tetragonal In₈La₂Rh (P4/mmm) by r²SCAN => superconducting temperature at other mu star (0.10) 0.21 K, superconducting temperature at other mu star (0.16) 0.00 K
Nb2CS MAX phase (P63/mmc) by r²SCAN => superconducting temperature at other mu star (0.10) 14 K, superconducting temperature at other mu star (0.16) 9.1 K